First-principles data

Task: estimate the GGA-PBEsol result for Ni3P in P63/mmc.
Answer: density ρ 8.366 g/cc, mean NN distance 2.393 Å, lattice parameter a 4.939 Å, unit-cell edge length c 3.892 Å and average P-site bond length (12 nearest neighbors) 2.431 Å
When Ni3P (I-4) is measured, the density is 7.66 g/cm³ (X-ray).

Q: What does revPBE give for Ti3Mn3Sn2 in P-6m2 (uniaxial strain ∥ [0001]: +1%) (remark: doubtful)?
A: The near-Fermi-level density of states (DOS, window half-width ≈ 0.2 eV) is 1.222 states/eV per atom, the degree of spin polarisation around E_F is -25.35 % and the max. atomic spin moment m_s is 2.812 μB.